Relaxed structures from a DFT study of Cl on C's site at the C core of the basal 90° Shockley partial in SiC (P63mc)

They can include metastable forms and reference structures, such as a clean host or a free molecule. Learned potentials proposed many of the starting structures, and made any amorphous part.

The defect in the dipole's cell (C447ClSi448, charge +1), relaxed in r2SCAN:
896
Lattice="19.5304 -20.1947 -1.4829 17.7455 20.1947 1.5496 0 0 12.3107" pbc="T T T"
C 7.009 -2.967 -0.076
Si 5.329 -2.271 -0.092
C 19.094 -17.972 -0.022
Si 20.887 -17.341 -0.019
C 20.983 -15.454 0.003
C 15.687 -15.423 -0.009
Si 17.459 -14.798 -0.001
Si 22.776 -14.829 0.013
C 17.499 -12.907 0.018
C 22.817 -12.929 0.032
Si 15.736 -12.272 0.016
Si 21.043 -12.287 0.028
C 10.432 -10.411 0.022
C 15.737 -10.394 0.031
C 21.054 -10.395 0.042
Si 13.964 -9.774 0.03
Si 19.274 -9.76 0.04
C 8.651 -7.951 0.003
C 13.943 -7.896 0.044
Si 10.425 -7.352 0.031
C 10.418 -5.503 0.049
C 31.805 -5.319 0.03
Si 6.939 -4.852 -0.029
Si 28.176 -4.578 0.037
C 33.722 -2.814 0.001
C 28.166 -2.604 0.002
Si 31.953 -2.151 -0.017
Si 26.395 -12.321 0.05
C 26.401 -10.403 0.055
Si 24.622 -9.752 0.052
C 19.253 -7.865 0.056
C 24.616 -7.836 0.065
C 29.97 -7.827 0.052
Si 15.7 -7.257 0.052
Si 21.025 -7.233 0.063
Si 26.399 -7.181 0.067
C 15.651 -5.375 0.071
C 20.972 -5.342 0.082
C 26.383 -5.26 0.08
Si 12.151 -4.818 0.067
Si 17.4 -4.728 0.079
Si 22.74 -4.695 0.091
C 12.107 -2.939 0.103
C 17.295 -2.837 0.098
C 22.626 -2.802 0.12
Si 10.352 -2.409 0.124
Si 15.506 -2.219 0.097
Si 20.801 -2.189 0.11
Si 26.224 -2.077 0.131
C 15.316 -0.332 0.106
C 20.588 -0.305 0.129
Si 13.518 0.286 0.124
Si 18.785 0.322 0.112
Si 24.051 0.369 0.191
C 25.844 -0.221 0.299
C 9.981 -0.577 0.393
C 8.434 -0.55 1.101
Si 4.59 0.376 1.165
C 29.613 -0.195 1.306
C 4.395 -2.911 1.442
Si 7.914 -2.375 1.435
C 2.872 -0.326 1.416
Si 31.399 0.387 1.43
Si 18.234 -17.33 1.518
C 18.326 -15.442 1.536
Si 14.831 -14.773 1.532
Si 20.106 -14.811 1.543
Si 7.774 -7.356 1.535
C 7.788 -5.499 1.515
C 30.99 -2.76 1.534
Si 2.672 -2.233 1.46
Si 34.65 -2.188 1.534
Si 29.201 -2.052 1.503
C 34.862 -0.293 1.498
Si 36.655 0.334 1.513
C 4.946 2.172 1.457
C 31.582 2.276 1.502
Si 6.859 2.707 1.476
Si 33.352 2.885 1.519
Si 28.166 3.023 1.526
C 6.84 4.635 1.514
C 28.181 4.872 1.541
Si 29.949 5.455 1.541
C 12.21 9.781 1.548
Si 10.431 10.437 1.543
C 15.795 12.308 1.533
C 21.098 12.28 1.539
Si 17.576 12.924 1.531
Si 22.873 12.874 1.536
Si 12.237 12.973 1.53
C 17.63 14.82 1.513
C 22.909 14.755 1.513
Si 19.414 15.44 1.506
Si 14.087 15.482 1.508
C 19.529 17.341 1.483
Si 17.782 17.989 1.48
C 25.494 -12.963 1.58
C 14.858 -12.891 1.552
C 20.152 -12.916 1.562
Si 13.092 -12.267 1.551
Si 18.382 -12.281 1.56
Si 23.718 -12.301 1.573
C 13.089 -10.4 1.565
C 18.39 -10.394 1.575
C 23.728 -10.397 1.586
Si 11.315 -9.799 1.564
Si 16.615 -9.762 1.574
Si 21.945 -9.758 1.585
Si 27.293 -9.751 1.596
C 11.303 -7.935 1.574
C 16.59 -7.874 1.59
C 21.93 -7.855 1.6
C 27.295 -7.823 1.602
Si 13.058 -7.291 1.586
Si 18.355 -7.243 1.597
Si 23.708 -7.213 1.606
Si 29.077 -7.173 1.59
C 13.025 -5.418 1.607
C 18.3 -5.356 1.616
C 23.667 -5.314 1.625
C 29.088 -5.239 1.578
Si 9.555 -4.908 1.589
Si 14.764 -4.752 1.614
Si 20.059 -4.715 1.625
Si 30.916 -4.662 1.566
Si 25.445 -4.648 1.63
C 9.569 -3.08 1.634
C 14.68 -2.862 1.637
C 19.944 -2.823 1.647
Si 12.908 -2.259 1.641
Si 18.138 -2.203 1.642
C 10.586 2.115 1.597
C 15.955 2.204 1.63
C 21.256 2.229 1.639
C 26.432 2.391 1.637
Si 12.359 2.796 1.611
Si 17.716 2.838 1.627
Si 22.993 2.876 1.641
C 12.268 4.692 1.589
C 17.627 4.727 1.603
C 22.927 4.761 1.608
Si 8.647 5.286 1.557
Si 14.045 5.343 1.591
Si 19.389 5.364 1.602
Si 24.668 5.432 1.595
C 8.642 7.216 1.552
C 14.004 7.247 1.573
C 19.346 7.258 1.581
C 24.647 7.303 1.577
C 29.957 7.324 1.559
Si 12.215 7.87 1.563
Si 17.565 7.878 1.576
Si 22.873 7.893 1.579
Si 28.183 7.925 1.562
C 17.551 9.77 1.557
C 22.859 9.767 1.564
Si 15.776 10.405 1.551
Si 21.09 10.391 1.557
Si 26.401 10.381 1.564
C 25.353 -2.748 1.667
Si 23.49 -2.159 1.665
C 12.732 -0.371 1.665
C 17.941 -0.317 1.654
C 23.225 -0.28 1.716
Si 10.956 0.219 1.73
Si 16.134 0.31 1.656
Si 21.426 0.337 1.674
Si 26.623 0.545 1.881
Si 28.827 0.55 2.809
Cl 5.589 -0.386 2.906
Si 8.418 0.181 2.939
Si 6.962 -4.882 3.045
C 7.015 -3.004 2.985
Si 5.268 -2.653 3.009
C 32.226 -0.263 2.982
Si 2.027 0.328 2.978
Si 34.018 0.35 3.03
C 7.847 2.075 2.996
C 2.231 2.206 3.001
C 29.007 2.397 3.044
Si 4.042 2.819 3
Si 30.764 2.946 3.048
C 4.132 4.706 3.029
Si 5.946 5.311 3.043
Si 22.041 15.368 3.027
Si 16.762 15.459 3.048
C 16.878 17.359 3.026
C 19.095 -17.973 3.056
Si 20.887 -17.343 3.062
C 20.983 -15.455 3.079
C 15.688 -15.423 3.068
Si 17.459 -14.799 3.077
Si 22.776 -14.829 3.085
C 17.5 -12.907 3.095
C 22.817 -12.929 3.106
Si 15.736 -12.272 3.094
Si 21.043 -12.287 3.104
Si 26.395 -12.321 3.124
C 10.431 -10.409 3.1
C 15.737 -10.394 3.109
C 21.054 -10.395 3.119
C 26.401 -10.404 3.13
Si 13.964 -9.773 3.108
Si 19.274 -9.76 3.118
Si 24.622 -9.752 3.129
C 8.65 -7.944 3.084
C 13.943 -7.894 3.123
C 19.253 -7.865 3.134
C 24.616 -7.836 3.142
C 29.971 -7.828 3.13
Si 10.423 -7.341 3.113
Si 15.7 -7.256 3.131
Si 21.025 -7.233 3.141
Si 26.399 -7.181 3.144
C 10.412 -5.488 3.131
C 31.806 -5.319 3.108
Si 12.142 -4.797 3.143
Si 28.176 -4.578 3.115
C 33.723 -2.814 3.078
C 28.166 -2.604 3.08
Si 31.954 -2.151 3.06
C 34.199 2.239 3.056
Si 9.641 2.752 3.115
C 9.57 4.658 3.106
C 14.951 4.714 3.138
C 20.284 4.738 3.146
C 25.55 4.834 3.135
C 30.812 4.819 3.075
Si 11.354 5.318 3.122
Si 16.723 5.354 3.138
Si 22.037 5.381 3.143
Si 27.303 5.47 3.091
C 11.325 7.232 3.104
C 16.679 7.253 3.117
C 22.001 7.269 3.121
C 27.298 7.331 3.099
Si 9.539 7.863 3.092
Si 14.893 7.875 3.111
Si 20.224 7.881 3.118
Si 25.524 7.915 3.112
C 9.539 9.785 3.083
C 14.884 9.774 3.093
C 20.208 9.767 3.1
C 25.514 9.778 3.106
Si 13.106 10.416 3.086
Si 18.436 10.397 3.093
Si 23.741 10.384 3.1
C 13.123 12.328 3.071
C 18.45 12.294 3.074
C 23.741 12.261 3.083
Si 14.913 12.941 3.068
Si 20.224 12.901 3.073
C 14.966 14.839 3.051
C 20.268 14.793 3.052
C 15.65 -5.373 3.152
C 20.972 -5.342 3.16
C 26.383 -5.26 3.158
Si 17.398 -4.727 3.159
Si 22.74 -4.695 3.169
C 12.088 -2.91 3.171
C 17.29 -2.835 3.18
C 22.626 -2.802 3.199
Si 10.332 -2.325 3.168
Si 15.497 -2.218 3.184
Si 20.8 -2.188 3.19
Si 26.224 -2.077 3.209
C 10.174 -0.432 3.235
C 15.288 -0.332 3.208
C 20.587 -0.305 3.208
Si 13.471 0.281 3.237
Si 18.783 0.322 3.194
C 13.267 2.176 3.175
C 18.616 2.215 3.171
C 23.871 2.26 3.186
Si 15.04 2.821 3.167
Si 20.366 2.85 3.172
Si 25.572 2.972 3.173
Si 24.051 0.369 3.269
C 25.844 -0.221 3.377
C 7.69 -0.572 4.378
C 29.615 -0.195 4.382
C 2.855 -0.329 4.532
Si 31.401 0.387 4.507
C 4.936 2.172 4.537
Si 6.847 2.723 4.529
C 17.983 19.887 4.535
Si 18.234 -17.331 4.597
C 23.659 -15.469 4.623
C 18.327 -15.442 4.613
Si 14.831 -14.773 4.61
Si 20.107 -14.811 4.621
C 14.858 -12.891 4.629
C 20.152 -12.915 4.639
Si 13.092 -12.266 4.629
Si 18.383 -12.281 4.637
Si 23.717 -12.3 4.65
C 13.088 -10.399 4.643
Si 11.315 -9.797 4.641
C 11.302 -7.933 4.649
Si 7.774 -7.344 4.62
C 7.782 -5.482 4.608
Si 30.917 -4.662 4.644
C 4.391 -2.916 4.58
C 30.991 -2.76 4.611
Si 7.807 -2.339 4.568
Si 2.667 -2.237 4.558
Si 34.65 -2.188 4.611
Si 29.202 -2.052 4.58
C 34.862 -0.293 4.574
Si 36.655 0.333 4.592
C 31.583 2.276 4.579
Si 33.353 2.884 4.596
Si 28.166 3.023 4.604
C 6.835 4.645 4.572
C 28.181 4.872 4.619
Si 8.645 5.283 4.633
Si 29.949 5.455 4.618
C 8.642 7.214 4.63
C 29.956 7.324 4.637
Si 12.213 7.868 4.645
Si 28.182 7.927 4.64
C 12.209 9.78 4.628
C 17.551 9.769 4.635
C 22.859 9.768 4.642
Si 10.431 10.436 4.621
Si 15.776 10.405 4.629
Si 21.09 10.391 4.636
Si 26.401 10.385 4.644
C 15.795 12.308 4.611
C 21.097 12.282 4.617
Si 17.576 12.924 4.61
Si 22.871 12.876 4.618
Si 12.237 12.972 4.608
C 17.632 14.82 4.591
C 22.902 14.773 4.599
Si 19.416 15.437 4.589
Si 14.087 15.482 4.586
C 19.534 17.345 4.564
Si 17.783 17.99 4.561
C 25.493 -12.957 4.655
C 18.39 -10.394 4.653
C 23.728 -10.396 4.663
Si 16.615 -9.762 4.652
Si 21.945 -9.757 4.662
Si 27.292 -9.752 4.673
C 16.591 -7.874 4.668
C 21.93 -7.855 4.677
C 27.295 -7.824 4.679
Si 13.055 -7.286 4.661
Si 18.355 -7.242 4.675
Si 23.708 -7.213 4.684
Si 29.077 -7.174 4.668
C 13.017 -5.41 4.681
C 18.299 -5.356 4.694
C 23.667 -5.314 4.702
C 29.089 -5.239 4.655
Si 9.541 -4.858 4.656
Si 14.755 -4.746 4.692
Si 20.058 -4.715 4.703
Si 25.445 -4.648 4.707
C 9.527 -3 4.688
C 14.655 -2.854 4.718
C 19.942 -2.822 4.725
C 25.353 -2.748 4.744
Si 12.87 -2.249 4.728
Si 18.135 -2.201 4.721
Si 23.491 -2.159 4.742
C 17.936 -0.316 4.735
Si 16.125 0.31 4.742
C 10.532 2.113 4.709
C 15.952 2.203 4.712
C 21.257 2.229 4.716
C 26.432 2.391 4.714
Si 12.328 2.775 4.709
Si 17.714 2.837 4.706
Si 22.993 2.876 4.719
C 12.255 4.679 4.671
C 17.625 4.727 4.682
C 22.928 4.762 4.686
Si 14.036 5.335 4.673
Si 19.388 5.364 4.68
Si 24.669 5.433 4.673
C 14 7.242 4.652
C 19.345 7.257 4.659
C 24.647 7.304 4.655
Si 17.564 7.877 4.654
Si 22.873 7.893 4.657
C 12.591 -0.371 4.801
C 23.225 -0.28 4.794
Si 21.427 0.337 4.752
Si 4.545 0.384 4.774
Si 10.701 0.208 4.862
Si 26.623 0.546 4.958
Si 7.309 0.204 5.91
Si 28.828 0.55 5.885
C 19.093 -17.971 6.135
Si 20.887 -17.341 6.147
C 15.688 -15.423 6.146
Si 6.922 -4.859 6.138
C 6.967 -3 6.105
Si 5.294 -2.274 6.116
Si 31.955 -2.151 6.137
C 5.457 -0.37 6.115
C 32.226 -0.263 6.059
Si 1.998 0.321 6.1
Si 34.019 0.35 6.108
C 7.66 2.093 6.09
C 2.229 2.208 6.083
C 34.199 2.239 6.133
C 29.008 2.397 6.121
Si 4.043 2.849 6.105
Si 30.764 2.947 6.125
Si 5.943 5.321 6.116
C 13.123 12.328 6.149
Si 14.913 12.941 6.147
C 14.966 14.839 6.128
C 20.267 14.793 6.136
Si 16.763 15.459 6.127
C 16.878 17.359 6.105
C 20.983 -15.452 6.158
Si 17.46 -14.798 6.154
Si 22.775 -14.822 6.169
C 17.5 -12.907 6.173
C 22.817 -12.923 6.185
Si 15.736 -12.272 6.171
Si 21.042 -12.285 6.182
Si 26.393 -12.32 6.203
C 10.43 -10.409 6.176
C 15.737 -10.393 6.186
C 21.054 -10.393 6.197
C 26.4 -10.403 6.208
Si 13.964 -9.772 6.184
Si 19.274 -9.759 6.196
Si 24.621 -9.752 6.206
C 8.649 -7.945 6.162
C 13.942 -7.893 6.198
C 19.253 -7.865 6.211
C 24.616 -7.836 6.22
C 29.97 -7.828 6.207
Si 10.418 -7.336 6.182
Si 15.698 -7.254 6.208
Si 21.025 -7.232 6.218
Si 26.399 -7.181 6.222
C 10.402 -5.479 6.195
C 15.646 -5.371 6.227
C 20.972 -5.342 6.237
C 26.383 -5.26 6.235
C 31.806 -5.319 6.186
Si 12.134 -4.8 6.222
Si 17.396 -4.726 6.235
Si 22.74 -4.695 6.247
Si 28.176 -4.578 6.192
C 33.724 -2.813 6.156
C 28.167 -2.604 6.157
C 18.617 2.215 6.249
Si 9.546 2.678 6.21
Si 15.033 2.818 6.245
Si 20.367 2.851 6.25
C 9.53 4.618 6.19
C 14.947 4.711 6.217
C 20.284 4.738 6.224
C 25.55 4.834 6.212
C 30.812 4.82 6.152
Si 11.329 5.293 6.2
Si 16.72 5.352 6.216
Si 22.038 5.381 6.22
Si 27.303 5.47 6.168
C 11.315 7.218 6.182
C 16.677 7.251 6.195
C 22.001 7.268 6.198
C 27.298 7.331 6.177
Si 9.535 7.862 6.17
Si 14.891 7.872 6.189
Si 20.224 7.88 6.195
Si 25.524 7.915 6.19
C 9.538 9.785 6.16
C 14.883 9.772 6.171
C 20.208 9.766 6.177
C 25.514 9.778 6.183
Si 13.105 10.416 6.165
Si 18.436 10.396 6.171
Si 23.741 10.386 6.178
C 18.449 12.293 6.152
C 23.741 12.265 6.162
Si 20.223 12.9 6.154
Si 22.041 15.365 6.159
C 12.066 -2.915 6.257
C 17.282 -2.834 6.256
C 22.626 -2.802 6.276
Si 10.295 -2.373 6.273
Si 15.486 -2.216 6.259
Si 20.8 -2.188 6.267
Si 26.225 -2.077 6.286
C 15.264 -0.331 6.284
C 20.587 -0.304 6.285
Si 13.432 0.279 6.318
Si 18.783 0.323 6.271
Si 24.052 0.369 6.346
C 13.26 2.173 6.257
C 23.872 2.26 6.264
Si 25.573 2.972 6.251
C 9.855 -0.546 6.539
C 25.845 -0.221 6.454
C 8.24 -0.55 7.285
C 29.614 -0.195 7.46
C 4.398 -2.891 7.642
Si 7.871 -2.387 7.607
Si 2.676 -2.223 7.642
C 2.855 -0.323 7.627
Si 4.659 0.301 7.642
Si 31.4 0.387 7.584
C 4.913 2.187 7.631
Si 6.771 2.773 7.621
C 19.527 17.341 7.65
Si 17.78 17.987 7.644
C 17.963 19.886 7.621
Si 18.233 -17.329 7.675
C 23.654 -15.468 7.707
C 18.326 -15.44 7.691
Si 14.831 -14.773 7.687
Si 20.106 -14.808 7.699
C 14.858 -12.891 7.706
C 20.152 -12.913 7.717
C 25.49 -12.948 7.739
Si 13.092 -12.266 7.706
Si 18.383 -12.28 7.715
Si 23.715 -12.295 7.73
C 13.088 -10.399 7.719
C 18.39 -10.394 7.73
C 23.727 -10.393 7.742
Si 11.314 -9.797 7.715
Si 16.614 -9.762 7.729
Si 21.944 -9.756 7.74
C 11.3 -7.932 7.721
C 16.59 -7.873 7.744
Si 7.769 -7.35 7.697
Si 13.054 -7.289 7.737
Si 29.077 -7.174 7.745
C 7.775 -5.495 7.682
C 29.088 -5.239 7.733
Si 9.539 -4.903 7.744
Si 30.916 -4.662 7.721
C 30.991 -2.76 7.689
Si 34.649 -2.188 7.691
Si 29.201 -2.052 7.657
C 34.857 -0.293 7.656
Si 36.649 0.333 7.68
C 31.582 2.276 7.657
Si 33.353 2.884 7.673
Si 28.166 3.023 7.681
C 6.818 4.676 7.663
C 12.245 4.672 7.748
C 28.181 4.872 7.696
Si 8.633 5.283 7.713
Si 14.03 5.331 7.749
Si 24.669 5.433 7.75
Si 29.949 5.455 7.696
C 8.64 7.215 7.708
C 13.997 7.239 7.729
C 19.345 7.257 7.737
C 24.647 7.304 7.732
C 29.956 7.324 7.714
Si 12.209 7.862 7.72
Si 17.563 7.876 7.731
Si 22.874 7.893 7.734
Si 28.182 7.927 7.717
C 12.208 9.776 7.704
C 17.551 9.769 7.713
C 22.858 9.768 7.719
Si 10.43 10.436 7.698
Si 15.775 10.404 7.707
Si 21.088 10.389 7.714
Si 26.401 10.385 7.721
C 15.794 12.307 7.689
C 21.094 12.277 7.696
Si 17.575 12.924 7.689
Si 22.868 12.87 7.702
Si 12.237 12.972 7.685
C 22.896 14.746 7.689
C 17.629 14.82 7.671
Si 19.413 15.438 7.675
Si 14.087 15.482 7.664
Si 27.292 -9.752 7.751
C 21.93 -7.854 7.755
C 27.295 -7.824 7.757
Si 18.354 -7.242 7.752
Si 23.708 -7.213 7.761
C 13.017 -5.415 7.756
C 18.299 -5.355 7.77
C 23.667 -5.314 7.78
Si 14.753 -4.747 7.768
Si 20.058 -4.715 7.779
Si 25.446 -4.648 7.785
C 9.546 -3.072 7.795
C 14.65 -2.855 7.794
C 19.941 -2.822 7.801
C 25.354 -2.748 7.822
Si 12.863 -2.254 7.805
Si 18.134 -2.201 7.796
Si 23.492 -2.159 7.819
C 17.933 -0.316 7.808
Si 16.12 0.31 7.812
Si 21.43 0.338 7.828
C 10.513 2.088 7.786
C 15.953 2.203 7.786
C 21.258 2.229 7.793
C 26.432 2.391 7.792
Si 12.314 2.769 7.781
Si 17.714 2.837 7.782
Si 22.994 2.877 7.796
C 17.625 4.726 7.759
C 22.928 4.762 7.763
Si 19.388 5.364 7.758
C 12.569 -0.374 7.879
C 23.227 -0.28 7.871
Si 10.686 0.189 7.991
Si 26.623 0.545 8.036
Si 7.482 0.21 8.926
Si 28.827 0.55 8.963
C 5.593 -0.368 9.086
C 32.222 -0.263 9.138
C 7.681 2.105 9.141
C 19.091 -17.969 9.214
Si 20.885 -17.337 9.217
C 15.688 -15.423 9.224
C 20.981 -15.449 9.238
Si 17.459 -14.798 9.232
Si 22.774 -14.82 9.244
Si 15.736 -12.272 9.249
C 8.649 -7.949 9.239
Si 6.931 -4.854 9.206
C 6.998 -2.979 9.163
C 33.721 -2.814 9.234
C 28.166 -2.604 9.235
Si 5.317 -2.264 9.157
Si 31.953 -2.151 9.215
Si 2.019 0.323 9.158
Si 34.013 0.35 9.187
C 2.225 2.213 9.165
C 34.198 2.24 9.211
C 29.008 2.397 9.199
Si 4.04 2.838 9.167
Si 30.764 2.946 9.203
C 30.813 4.819 9.23
Si 5.933 5.334 9.203
Si 27.304 5.469 9.246
Si 9.535 7.863 9.247
C 9.538 9.785 9.238
C 14.883 9.771 9.247
Si 13.105 10.415 9.241
Si 18.437 10.398 9.249
C 13.122 12.327 9.226
C 18.452 12.295 9.23
C 23.74 12.256 9.242
Si 14.913 12.941 9.224
Si 20.226 12.908 9.231
C 14.965 14.838 9.207
C 20.273 14.799 9.214
Si 22.051 15.407 9.219
Si 16.761 15.459 9.207
C 16.876 17.359 9.186
C 17.5 -12.907 9.25
C 22.816 -12.922 9.265
Si 21.042 -12.285 9.261
Si 26.393 -12.319 9.284
C 10.432 -10.41 9.253
C 15.737 -10.394 9.264
C 21.054 -10.393 9.275
C 26.4 -10.403 9.288
Si 13.964 -9.774 9.261
Si 19.273 -9.759 9.273
Si 24.621 -9.751 9.285
C 13.942 -7.896 9.274
C 19.252 -7.865 9.288
C 24.616 -7.836 9.298
C 29.97 -7.828 9.285
Si 10.422 -7.35 9.263
Si 15.698 -7.256 9.284
Si 21.025 -7.232 9.296
Si 26.398 -7.181 9.3
C 10.41 -5.5 9.28
C 15.648 -5.373 9.303
C 20.972 -5.342 9.314
C 26.383 -5.26 9.313
C 31.805 -5.319 9.263
Si 12.141 -4.813 9.301
Si 17.397 -4.727 9.311
Si 22.741 -4.695 9.324
Si 28.176 -4.578 9.27
C 12.083 -2.928 9.34
C 17.285 -2.835 9.331
Si 15.49 -2.217 9.333
Si 20.802 -2.188 9.342
Si 18.789 0.323 9.343
C 13.26 2.172 9.326
C 18.62 2.215 9.323
C 23.872 2.26 9.342
Si 9.556 2.691 9.284
Si 15.035 2.819 9.318
Si 20.368 2.851 9.326
Si 25.573 2.972 9.328
C 9.534 4.624 9.268
C 14.946 4.711 9.292
C 20.285 4.738 9.301
C 25.55 4.834 9.29
Si 11.33 5.296 9.278
Si 16.72 5.353 9.292
Si 22.038 5.381 9.297
C 11.315 7.219 9.261
C 16.677 7.252 9.272
C 22.001 7.268 9.276
C 27.299 7.33 9.254
Si 14.89 7.871 9.265
Si 20.225 7.88 9.273
Si 25.524 7.914 9.267
C 20.208 9.765 9.255
C 25.514 9.776 9.261
Si 23.741 10.382 9.257
C 22.627 -2.802 9.353
Si 10.319 -2.402 9.363
Si 26.225 -2.077 9.364
C 15.269 -0.331 9.355
C 20.59 -0.305 9.36
Si 13.439 0.279 9.387
Si 24.052 0.369 9.424
C 25.845 -0.221 9.532
C 9.897 -0.569 9.652
C 8.307 -0.554 10.349
C 29.613 -0.195 10.538
Si 4.745 0.292 10.618
C 4.418 -2.882 10.706
Si 7.895 -2.386 10.675
Si 2.691 -2.222 10.703
Si 29.201 -2.052 10.735
C 2.908 -0.322 10.675
C 34.853 -0.293 10.732
Si 36.643 0.335 10.748
Si 31.399 0.387 10.663
C 4.936 2.181 10.691
C 31.582 2.276 10.735
Si 6.79 2.767 10.689
C 6.826 4.671 10.738
C 17.631 14.819 10.748
Si 19.416 15.442 10.748
Si 14.086 15.482 10.742
C 19.526 17.341 10.729
Si 17.782 17.991 10.723
C 17.968 19.889 10.704
Si 18.232 -17.329 10.752
C 23.66 -15.47 10.782
C 18.326 -15.44 10.77
Si 14.831 -14.773 10.765
Si 20.106 -14.808 10.777
C 25.495 -12.96 10.819
C 14.858 -12.891 10.784
C 20.152 -12.914 10.796
Si 13.093 -12.267 10.784
Si 18.382 -12.28 10.793
Si 23.718 -12.301 10.809
C 13.09 -10.401 10.797
C 18.39 -10.394 10.808
C 23.728 -10.396 10.82
Si 11.316 -9.801 10.795
Si 16.614 -9.762 10.806
Si 21.945 -9.757 10.818
Si 27.293 -9.751 10.829
C 11.304 -7.939 10.802
C 16.59 -7.874 10.821
C 21.93 -7.855 10.833
C 27.295 -7.823 10.835
Si 7.769 -7.351 10.772
Si 13.058 -7.294 10.815
Si 18.355 -7.243 10.829
Si 23.708 -7.213 10.839
Si 29.077 -7.173 10.823
C 7.778 -5.492 10.757
C 13.024 -5.422 10.834
C 18.3 -5.356 10.847
C 29.088 -5.239 10.811
Si 9.546 -4.914 10.823
Si 14.759 -4.751 10.846
Si 30.916 -4.662 10.799
C 30.99 -2.76 10.767
Si 34.647 -2.187 10.768
Si 33.352 2.885 10.752
Si 28.166 3.023 10.759
C 12.251 4.676 10.824
C 17.627 4.728 10.835
C 22.928 4.762 10.841
C 28.181 4.872 10.774
Si 8.638 5.287 10.79
Si 14.035 5.334 10.825
Si 19.39 5.365 10.834
Si 24.669 5.432 10.828
Si 29.949 5.455 10.773
C 8.641 7.217 10.786
C 13.999 7.241 10.807
C 19.346 7.258 10.814
C 24.647 7.303 10.81
C 29.956 7.324 10.792
Si 12.21 7.865 10.797
Si 17.565 7.878 10.808
Si 22.873 7.892 10.812
Si 28.183 7.926 10.794
C 12.208 9.778 10.782
C 17.551 9.77 10.79
C 22.858 9.765 10.797
Si 10.43 10.436 10.776
Si 15.776 10.405 10.783
Si 21.09 10.391 10.791
Si 26.401 10.382 10.798
C 15.795 12.308 10.766
C 21.097 12.28 10.773
Si 17.576 12.925 10.765
Si 22.87 12.879 10.774
Si 12.237 12.972 10.763
C 22.902 14.758 10.756
C 23.667 -5.314 10.858
Si 20.059 -4.716 10.856
Si 25.445 -4.648 10.863
C 9.56 -3.085 10.879
C 14.665 -2.859 10.87
C 19.944 -2.823 10.877
C 25.353 -2.748 10.899
Si 12.884 -2.259 10.883
Si 18.139 -2.202 10.87
Si 23.491 -2.159 10.897
C 17.946 -0.317 10.878
C 23.226 -0.28 10.949
Si 16.143 0.31 10.877
Si 21.428 0.337 10.905
C 10.532 2.086 10.855
C 15.96 2.204 10.857
C 21.257 2.229 10.871
C 26.432 2.391 10.87
Si 12.329 2.773 10.854
Si 17.719 2.839 10.857
Si 22.993 2.876 10.874
C 12.609 -0.374 10.953
Si 10.739 0.183 11.076
Si 26.623 0.545 11.114
Si 7.551 0.219 12.023
Si 28.827 0.55 12.042
C 5.62 -0.37 12.143
C 32.223 -0.263 12.216
Si 2.01 0.324 12.19
C 7.714 2.102 12.209
C 2.233 2.211 12.235
Si 4.051 2.848 12.219
Si 34.015 0.35 12.265
C 34.197 2.24 12.29
C 29.007 2.397 12.277
Si 30.764 2.946 12.281
C 9.544 4.631 12.342
C 30.812 4.819 12.308
Si 5.946 5.316 12.286
Si 27.304 5.469 12.324
C 11.319 7.225 12.338
C 16.68 7.254 12.349
C 27.299 7.33 12.332
Si 9.537 7.865 12.325
Si 14.893 7.875 12.342
Si 25.524 7.913 12.345
C 9.539 9.786 12.316
C 14.884 9.774 12.324
C 20.208 9.766 12.333
C 25.514 9.774 12.338
Si 13.106 10.417 12.318
Si 18.438 10.399 12.326
Si 23.741 10.382 12.332
C 13.123 12.328 12.304
C 18.453 12.297 12.308
C 23.741 12.256 12.315
Si 14.913 12.941 12.301
Si 20.229 12.909 12.307
C 14.964 14.838 12.284
C 20.279 14.802 12.288
Si 22.059 15.411 12.282
Si 16.76 15.459 12.282
C 16.873 17.358 12.261
C 13.286 2.179 12.394
C 18.617 2.215 12.402
C 23.871 2.26 12.42
Si 9.592 2.704 12.353
Si 15.05 2.826 12.391
Si 20.367 2.85 12.404
Si 25.572 2.972 12.406
C 14.955 4.717 12.368
C 20.284 4.738 12.379
C 25.55 4.834 12.368
Si 11.34 5.304 12.355
Si 16.725 5.356 12.369
Si 22.038 5.381 12.376
C 22.001 7.268 12.354
Si 20.225 7.881 12.35
C 17.969 19.887 13.765
